Calculated properties

[PBEsol on r2SCAN+rVV10 geometries] vacuum-separated ZrO2 (100) slab containing 8 cation planes and constructed from the tetragonal structure (space group P42/nmc), indices based on a 3.6 × 3.6 × 5.2 Å unit cell, Cl substituted for 1 O per 37 Å² on each face, 2 Cl per O removed (remark: not checked against measurements; rough, as the bare film leaves this phase): ΔE per O → 2 Cl exchange vs. the bare slab (HCl in, H2O out, negative if favorable) = -1.686 eV